First-principles data

We ran SCAN on rhombohedral TiF3 (R-3c) and found that its ΔE_f is -3.66 eV per atom. Experiment gives it a formation enthalpy of -3.718 eV/atom (298 K).